DFT results

ZnSe (space group F-43m) doped with As to 1.4×10²¹ cm⁻³ (6.25% substitution of Se), neutral impurities periodically arranged on sites of -43m symmetry, cell dimensions from r2SCAN for the undoped crystal
functional: r2SCAN
remark: not checked against measurements
mean nearest-neighbor distance of As: 2.391 Å
displacement of As from the lattice site: 0.00 Å
mean nearest-neighbor distance of the replaced atom in the undoped host: 2.454 Å